Crystal & System & Functional & Remark & Result \\
\hline
amorphous HfO₂ surface with F at an areal density of 6.7 atoms/nm² & O atom (bonded to C, and to 2 Hf of the surface) of intact adsorbed HCOOH, areal coverage of 0.84 per square nanometer & r²SCAN+rVV10 & one small patch, and a learned potential made the glass; the surface is metastable, as it has a lower form; at best metastable, as a reacted form is lower; a bond of the surface opens & O-C bond distance 1.25 Å; shortest adsorbate–surface O–Hf distance 2.23 Å; length of the longest bond from oxygen to surface hafnium 2.64 Å; Δz above the uppermost heavy atom of the adsorbate-free surface -1.8 Å \\
bare TiN(100) & O atom (in CO; bonded to C) of the adsorbed product of the step CCTBA → CO* + C11H10Co2O5* (CCTBA dissociates at its Co-C bond), coverage 0.86 per nm² & r²SCAN+rVV10 & the product may have lower forms & O-C bond distance 1.13 Å; Δz above the uppermost heavy atom of the adsorbate-free surface 3.2 Å \\
hydroxylated wurtzite ZnO(0001), with 5.6 bridging OH per nm² & O atom (bonded to C; 3.7 Å above the adsorbate-free surface's top heavy atom; one of 3 alike) of intact adsorbed Mo(CO)6, coverage 0.92 per nm² & r²SCAN+rVV10 & the slab has an unscreened polarization field; a bond of the surface opens & O-C bond distance 1.15 Å \\
bare Mo(110) & O atom (bonded to C and Hf, and to Mo of the surface; one of 3 alike) of intact adsorbed Hf(OtBu)4, coverage 0.65 per nm² & r²SCAN+rVV10 & - & O-C bond distance 1.44 Å; O-Hf bond distance 2.17 Å; distance from adsorbate O to the bonded surface Mo atom 2.16 Å; Δz above the uppermost heavy atom of the adsorbate-free surface 2.3 Å \\
clean MgO(100) slab & O atom (in C5HF6O2; bonded to C, and to Mg of the surface; accepting an H bond from O; one of 2 alike) of reacted hexafluoroacetylacetone (enol) (split into C5HF6O2 (on Mg) and H (on O)), areal coverage of 0.71 per square nanometer & r²SCAN+rVV10 & other products may be lower & O-C bond distance 1.24 Å; distance from adsorbate O to the bonded surface Mg atom 2.24 Å; length of the hydrogen bond accepted from oxygen, measured between H and the acceptor 1.97 Å; Δz above the uppermost heavy atom of the adsorbate-free surface 2.2 Å \\
bare bixbyite Y2O3(111) & O atom (in C5H7O2; bonded to C, and to Y of the surface) of reacted acetylacetone (enol) (split into C5H7O2 (on Y) and H (on O)), coverage 0.52 per nm² & r²SCAN+rVV10 & other products may be lower & O-C bond distance 1.26 Å; distance from adsorbate O to the bonded surface Y atom 2.42 Å; Δz above the uppermost heavy atom of the adsorbate-free surface 0.7 Å \\